Simulation summary

## Mo4SSe5Te2 (P3m1, #156), P3m1 order with 4% unlike pairs
SevenNet-0 (machine-learned potential) results
remark: doubtful: it includes the strain energy of another functional's geometry
E_rel (reference: P3m1 ordering, 12% unlike pairs): 1.492 meV atom⁻¹